First-principles data

Task: estimate the PBE0-D3(BJ)//ωB97X-D3(BJ) result for the gas-phase ion-pair formation e⁻ + Ir(thd)(CO)2 → Ir(thd)(CO)⁻ + CO⁺ + e⁻ (thd: 2,2,6,6-tetramethyl-3,5-heptanedionato) (remark: not checked against measurements).
Answer: thermodynamic threshold energy at 0 K 15.48 eV

Q: What does CCSD(T)//ωB97X-D3(BJ) give for the gas-phase dissociative ionization e⁻ + Mg(NMe2) → Mg + NMe2⁺ + 2 e⁻ (remark: not checked against measurements; a ground state's spin is unsure; the ion is taken intact, though it has a lower isomer)?
A: The thermodynamic threshold energy at 0 K is 10.25 eV.

Task: estimate the B2GP-PLYP-D3(BJ)//ωB97X-D3(BJ) result for the gas-phase dissociative electron attachment e⁻ + GeH3(NEtMe) → GeH2(NEtMe)⁻ + H (remark: not checked against measurements).
Answer: thermodynamic threshold energy at 0 K 1.83 eV

Q: What does r2SCAN-D4//ωB97X-D3(BJ) give for the gas-phase dissociative electron attachment e⁻ + Ir(EtCp)(cod) → Ir(cod) + EtCp⁻ (cod: 1,5-cyclooctadiene) (remark: not checked against measurements)?
A: The thermodynamic threshold energy at 0 K is 3.21 eV.

Task: estimate the ωB97M-V//ωB97X-D3(BJ) result for NH2⁻ formation from gaseous InH2(NH2) by electron-induced ion-pair dissociation, leaving InH2⁺ (remark: not checked against measurements).
Answer: thermodynamic threshold energy at 0 K 9.29 eV

Task: estimate the B2GP-PLYP-D3(BJ)//ωB97X-D3(BJ) result for the gas-phase dissociative ionization e⁻ + AlBr3(SMe2) → AlBr3⁺ + Me2S + 2 e⁻ (remark: not checked against measurements).
Answer: thermodynamic threshold energy at 0 K 11.71 eV

Q: What does B2GP-PLYP-D3(BJ)//ωB97X-D3(BJ) give for the SiBr2⁻ + O dissociation channel of electron attachment to an isolated SiOBr2 molecule (remark: not checked against measurements)?
A: The thermodynamic threshold energy at 0 K is 4.03 eV.

Task: estimate the ωB97M-V//ωB97X-D3(BJ) result for the gas-phase dissociative electron attachment e⁻ + GeH2Br → GeH2⁻ + Br (remark: not checked against measurements).
Answer: thermodynamic threshold energy at 0 K 1.32 eV

Q: What does CCSD(T)//ωB97X-D3(BJ) give for the gas-phase electron–SOCl collision process yielding the SCl⁺ fragment ion, a neutral O atom and 2 free electrons (remark: not checked against measurements)?
A: The thermodynamic threshold energy at 0 K is 14.29 eV.

Task: estimate the r2SCAN-D4//ωB97X-D3(BJ) result for the gas-phase ion-pair formation e⁻ + Cu(allyl)2 → Cu(allyl)⁺ + allyl⁻ + e⁻ (remark: not checked against measurements).
Answer: thermodynamic threshold energy at 0 K 8.76 eV

Task: estimate the CCSD(T)//ωB97X-D3(BJ) result for the gas-phase dissociative electron attachment e⁻ + CdMe → Cd + CH3⁻ (remark: not checked against measurements).
Answer: thermodynamic threshold energy at 0 K 0.29 eV

Q: What does ωB97M-V//ωB97X-D3(BJ) give for the gas-phase ion-pair formation e⁻ + InH3(PMe3) → InH3⁻ + PMe3⁺ + e⁻ (remark: not checked against measurements)?
A: The thermodynamic threshold energy at 0 K is 8.11 eV.

Task: estimate the B2GP-PLYP-D3(BJ)//ωB97X-D3(BJ) result for the gas-phase dissociative ionization e⁻ + V(O)Me3 → V(O)Me2⁺ + CH3 + 2 e⁻ (remark: not checked against measurements).
Answer: thermodynamic threshold energy at 0 K 10.42 eV

Task: estimate the ωB97M-V//ωB97X-D3(BJ) result for the WF(NH2) + F⁻ channel of DEA to gaseous WF2(NH2) (remark: not checked against measurements; a ground state's spin is unsure).
Answer: thermodynamic threshold energy at 0 K 2.36 eV

Q: What does CCSD(T)//ωB97X-D3(BJ) give for the gas-phase dissociative ionization e⁻ + SiMe2(SMe) → SiMe2⁺ + SMe + 2 e⁻ (remark: not checked against measurements)?
A: The thermodynamic threshold energy at 0 K is 10.51 eV.

Task: estimate the PBE0-D3(BJ)//ωB97X-D3(BJ) result for the gas-phase dissociative electron attachment e⁻ + Fe(C4H6)(CO)3 → Fe(CO)3⁻ + 1,3-C4H6 (ligand: butadiene) (remark: not checked against measurements; the double hybrid and the other functionals disagree; a ground state's spin is unsure).
Answer: thermodynamic threshold energy at 0 K 0.71 eV

Q: What does B2GP-PLYP-D3(BJ)//ωB97X-D3(BJ) give for the gas-phase electron–AsHI collision process yielding the AsI⁺ fragment ion, a neutral H atom and 2 free electrons (remark: not checked against measurements)?
A: The thermodynamic threshold energy at 0 K is 11.01 eV.

Q: What does B2GP-PLYP-D3(BJ)//ωB97X-D3(BJ) give for the gas-phase ion-pair formation e⁻ + GeEtCl → GeCl⁻ + C2H5⁺ + e⁻ (remark: not checked against measurements)?
A: The thermodynamic threshold energy at 0 K is 9.38 eV.

Task: estimate the CCSD(T)//ωB97X-D3(BJ) result for gas-phase dissociative attachment (e + SiF(SH) → SH + SiF⁻) (remark: not checked against measurements).
Answer: thermodynamic threshold energy at 0 K 2.89 eV

Q: What does ωB97M-V//ωB97X-D3(BJ) give for the production of NC4H8⁻ plus ZnCl by dissociative attachment of a free electron to vapor-phase ZnCl(NC4H8) (ligand: pyrrolidino) (remark: not checked against measurements)?
A: The thermodynamic threshold energy at 0 K is 2.29 eV.

Q: What does B2GP-PLYP-D3(BJ)//ωB97X-D3(BJ) give for the production of NH2⁻ plus SnCl(NH2)2 by dissociative attachment of a free electron to vapor-phase SnCl(NH2)3 (remark: not checked against measurements)?
A: The thermodynamic threshold energy at 0 K is 2.40 eV.

Q: What does ωB97M-V//ωB97X-D3(BJ) give for the SFBr⁻ + F dissociation channel of electron attachment to an isolated SF2Br molecule (remark: not checked against measurements)?
A: The thermodynamic threshold energy at 0 K is 0.21 eV.

Q: What does r2SCAN-D4//ωB97X-D3(BJ) give for the gas-phase dissociative electron attachment e⁻ + Me2C=CH2 → CH3C(CH2)2⁻ + H (parent molecule: isobutene) (remark: not checked against measurements)?
A: The thermodynamic threshold energy at 0 K is 3.15 eV.

Task: estimate the r2SCAN-D4//ωB97X-D3(BJ) result for the CoF(OH)⁻ + F dissociation channel of electron attachment to an isolated CoF2(OH) molecule (remark: not checked against measurements).
Answer: thermodynamic threshold energy at 0 K 2.02 eV

Task: estimate the r2SCAN-D4//ωB97X-D3(BJ) result for the gas-phase dissociative ionization e⁻ + IrO2I → IrO2⁺ + I + 2 e⁻ (remark: not checked against measurements; includes a large, rough spin-orbit shift).
Answer: thermodynamic threshold energy at 0 K 13.25 eV

Task: estimate the ωB97M-V//ωB97X-D3(BJ) result for the gas-phase ion-pair formation e⁻ + NHCl2 → NCl2⁺ + H⁻ + e⁻ (remark: not checked against measurements).
Answer: thermodynamic threshold energy at 0 K 12.61 eV

Task: estimate the PBE0-D3(BJ)//ωB97X-D3(BJ) result for the gas-phase dissociative ionization e⁻ + MoO(acac) → MoO + acac⁺ (rearranged) + 2 e⁻ (acac: acetylacetonato) (remark: not checked against measurements; a ground state's spin is unsure).
Answer: thermodynamic threshold energy at 0 K 13.36 eV

Task: estimate the PBE0-D3(BJ)//ωB97X-D3(BJ) result for the gas-phase electron–YCl2Br collision process yielding the YCl2⁺ fragment ion, a neutral Br atom and 2 free electrons (remark: not checked against measurements).
Answer: thermodynamic threshold energy at 0 K 11.18 eV

Q: What does PBE0-D3(BJ)//ωB97X-D3(BJ) give for the gas-phase ion-pair formation e⁻ + Ru(acac)2(CO) → Ru(acac)(CO)⁺ + acac⁻ + e⁻ (acac: acetylacetonato) (remark: not checked against measurements)?
A: The thermodynamic threshold energy at 0 K is 8.16 eV.

Task: estimate the ωB97M-V//ωB97X-D3(BJ) result for the gas-phase dissociative ionization e⁻ + MoCp(OH)2 → Mo(OH)2 + Cp⁺ + 2 e⁻ (remark: not checked against measurements; a ground state's spin is unsure).
Answer: thermodynamic threshold energy at 0 K 11.92 eV

Q: What does PBE0-D3(BJ)//ωB97X-D3(BJ) give for the gas-phase ion-pair formation e⁻ + Ta(NtBu)(NH2)2 → Ta(NH2)2⁻ + NtBu⁺ (rearranged) + e⁻ (remark: not checked against measurements)?
A: The thermodynamic threshold energy at 0 K is 11.65 eV.

Q: What does PBE0-D3(BJ)//ωB97X-D3(BJ) give for the gas-phase dissociative electron attachment e⁻ + Hf(NMe2)(OMe) → Hf(NMe2) + OCH3⁻ (remark: not checked against measurements)?
A: The thermodynamic threshold energy at 0 K is 3.58 eV.